{"compound": "HgAu3LiHf", "space_group": "Cm", "method": "MACE-MPA-0 (machine-learned potential)", "cell volume per atom [A^3/atom]": 19}
{"compound": "Ag2YSr2", "space_group": "P4/mbm", "system": "gold dopant on a silver site (Au_{Ag}), sublattice concentration 1/12", "method": "r2SCAN meta-GGA", "substitution energy [eV]": -1.2}
{"compound": "ordered Zr0.5Ti1.5Ta3Si4", "space_group": "P1", "method": "r2SCAN+SOC", "density of states N(E) averaged over approximately EF ± 0.4 eV [states/eV per atom]": 0.389}
{"compound": "ordered Ga0.4Al0.6As", "space_group": "Cm", "method": "DFT (PBEsol)", "frequency of the lowest Γ-point optical mode (negative values denote imaginary frequencies) [1/cm]": 69.07}
{"compound": "GaTi2Ge3", "space_group": "Amm2", "method": "r2SCAN meta-GGA", "enthalpy of formation [eV per atom]": -0.5}
{"compound": "(001)-oriented NaH surface", "space_group": "Fm-3m", "system": "11.9 Å thick film", "method": "HSE06@PBE", "ionization potential (IP) [eV]": 4.9}
{"compound": "Ta4Pt", "space_group": "I4/m", "system": "(100) surface, 10.6 Å film", "method": "DFT (PBEsol)", "E_surf [J m-2]": 2.7}
{"compound": "ZnAg2SiTe4", "space_group": "I-4", "system": "antimony dopant on a tellurium site (Sb_{Te}), sublattice concentration 1/20", "method": "r2SCAN meta-GGA", "unit cell dimension a [Å]": 6.332, "unit-cell parameter c [Å]": 11.90, "mean dopant-site bond length (CN = 4) [Å]": 2.640, "relative change in mean atomic volume [%]": -0.196}
{"compound": "Fe2LaPN", "space_group": "Cmcm", "system": "selenium dopant on a phosphorus site (Se_{P}), sublattice concentration 1/6", "method": "PBEsol+DMFT", "largest paramagnetic-state d-shell local moment at long times [μB]": 0.756, "instantaneous d-shell moment (maximum over sites) [μB]": 1.966}
{"compound": "AgRhMg6", "space_group": "C2/m", "system": "zinc dopant on a magnesium site (Zn_{Mg}) (13-fold site), sublattice concentration 1/24", "method": "DFT (PBEsol)", "substitution energy [eV]": 0.2}
{"compound": "GaZn2Sc3", "space_group": "P-3m1", "method": "PET-MAD-S 1.6 (machine-learned potential)", "cell volume per atom [A^3/atom]": 19}
{"compound": "Ni5Mo", "space_group": "P-62m", "method": "PET-OMat-S (machine-learned potential)", "elastic constant C44 [GPa]": 63.06, "Poisson's ratio (Voigt–Reuss–Hill average)": 0.334, "longitudinal acoustic velocity (polycrystalline average) [km s⁻¹]": 5.861, "vt (polycrystal) [km s⁻¹]": 2.924, "Debye temperature derived from elastic moduli [K]": 433.1}